DFT results

compound  space group  method  result
intermetallic MgAu2Zn  P4/mmm  DFT (r2SCAN)  interband ε_2 averaged over 800–2500 nm 22
Sc4GeC2Bi  P-6m2  DFT (r2SCAN)  hyperbolic window width 0.24 eV; interband ε_2 averaged over 800–2500 nm 15